First-principles data

Calculations on the (110) surface plane of TiTa2Nb2 (C2/m, no. 12) (t_film = 4.3 Å) with r²SCAN+SOC yield a surface energy of 2.6 J/m².
With r2SCAN, we obtain for SnZnO2 (P-1, no. 2) a calculated band gap of 1.8 eV.